When Hf2Ti2N (Cmmm, no. 65) is calculated with LDA (VWN) (remark: doubtful: it includes the strain energy of another functional's geometry), the energy of mixing from Ti4N and Hf4N in the Cmmm structure is 24.93 meV/atom. When HfTi3N (Amm2, no. 38) is calculated with PET-OMAD-S (machine-learned potential) (remark: doubtful: the cell and its end members may not have kept one structure), the energy of mixing from Ti4N and Hf4N in the Cmmm structure is 28.33 meV/atom.